Co2NiSi6 (space group No. 164), Fe_Co center, 25% Fe doping by WC -> density of states N(E) averaged over approximately EF ± 0.4 eV 0.309 states/eV per atom